Simulation summary

Formula, Symmetry, Method, Result, measured
CuGaI4, I-42m, r2SCAN+rVV10, crystallographic density D_x 5.10 g/cc; formation energy with respect to competing phases -23 meV per atom; cohesive energy per atom 2.61 eV per atom, -
Br3KMn, "Pnma, No. 62", r2SCAN+U, crystallographic density D_x 3.82 g/cc; formation energy with respect to competing phases -10 meV per atom, "density = 3.87 g/cm³ (NH4CdCl3 type, powder, X-ray)"